| crystal | symmetry | system | method | remark | result |
|---|---|---|---|---|---|
| Pb2ZrTiO6 | P4/mmm | - | mBJ | doubtful | effective mass of electrons 0.99 m_0 |
| PbSn4S5 | I4/mmm | -0.8% equibiaxial strain in (001) | WC | - | average volume per atom 24.2 Å³/atom |